First-principles data

At the HSE06 on r2SCAN geometries level, an O atom (bonded to 2 Ga and 1 Zn at 1.81 to 2.01 Å) in a-InGaZnO4 at a low density of 5.24 g/cm³ (defect-free quenched configuration #5) (remark: such values missed their lab check; a learned potential made the glass) shows a nuclear quadrupole coupling constant C_Q of ¹⁷O of 4.53 MHz.